Calculated properties

r2SCAN gives HfRh4Zn2Si [P4/mmm, #123] a V/N of 13.9 A^3/atom. r2SCAN gives Ca2Pt4Zn3 [Cmce, #64] a V/N of 17.6 A^3/atom. r2SCAN+rVV10 gives Na2TeCl5 [Cmcm, #63] a V/N of 28.8 A^3/atom. r2SCAN gives SrCa3Pt8 [R3m, #160] a V/N of 19.0 A^3/atom. r2SCAN gives PtAl3 [P21/m] a V/N of 16.3 A^3/atom. r2SCAN predicts that NaLiMgSe2 [P3m1, #156] has a V/N of 22.3 A^3/atom. r2SCAN gives KLiBeS2 [I-4m2] a V/N of 18.2 A^3/atom. r2SCAN gives YSc6Zr3 [P2_1/m, #11] a V/N of 25.3 A^3/atom. r2SCAN+rVV10 gives RbLiGaI3 [P2_1/m, #11] a V/N of 39.1 A^3/atom. r2SCAN gives La2Pd21Si6 [Fm-3m] a V/N of 15.8 A^3/atom. r2SCAN+U predicts that Sr10Cu5W2Mo3O30 [P-1] has a V/N of 12.4 A^3/atom. r2SCAN+rVV10 gives RbNp2S4 [P2/m, #10] a V/N of 31.8 A^3/atom. r2SCAN+U gives Ra2SrPuO6 [P2_1/c, #14] a V/N of 17.8 A^3/atom. r2SCAN+U predicts that Sr2Ni(BO3)2 [C2/m, #12] has a V/N of 11.3 A^3/atom. r2SCAN+U predicts that Rb3Ni2PaO6 [C2/m] has a V/N of 14.9 A^3/atom. r2SCAN gives Cs2MgSn [Cmcm, #63] a V/N of 48.1 A^3/atom. r2SCAN+rVV10 gives Cs2CaEuSb2 [P-4m2, #115] a V/N of 43.9 A^3/atom. r2SCAN+rVV10 predicts that C13H15NO4S [P21] has a V/N of 9.3 A^3/atom. r2SCAN+rVV10 predicts that Y8GaTe4Se3 [R-3m] has a V/N of 26.6 A^3/atom. r2SCAN+rVV10 predicts that La4Si4I3 [C2/m] has a V/N of 29.5 A^3/atom. r2SCAN predicts that NbMnRh14 [P4/mmm, #123] has a V/N of 13.9 A^3/atom. r2SCAN gives Ca2LuRuO6 [P21/c] a V/N of 12.4 A^3/atom. r2SCAN predicts that Na3CeZr2S6 [C2/m, #12] has a V/N of 21.5 A^3/atom. r2SCAN gives Sr2PtGa4Ge3 [P-4m2, #115] a V/N of 21.1 A^3/atom. r2SCAN predicts that Li4InTaO6 [C2] has a V/N of 9.9 A^3/atom. r2SCAN+U gives Mn3Sn3Te2O16 [Cm, #8] a V/N of 12.8 A^3/atom. r2SCAN+rVV10 gives C6H11N2O4P [P-1, #2] a V/N of 8.9 A^3/atom. r2SCAN predicts that Hf3TiFe4 [P4/mmm, #123] has a V/N of 14.7 A^3/atom. r2SCAN predicts that Mg2Ge3O8 [C2/m, #12] has a V/N of 10.3 A^3/atom. r2SCAN predicts that VNiGe [P63/mmc] has a V/N of 12.8 A^3/atom. r2SCAN predicts that TmCu4Al8 [I4/mmm, #139] has a V/N of 14.8 A^3/atom. r2SCAN gives Fe6NiPd5 [Immm, #71] a V/N of 13.3 A^3/atom.